| crystal | system | method | ΔE_mix vs. isostructural 2D TaMoSe4 and 2D WMoSe4 [meV per atom] |
|---|---|---|---|
| TaWMo2Se8 | sheet | PET-OMat-S (machine-learned potential) | -8.645 |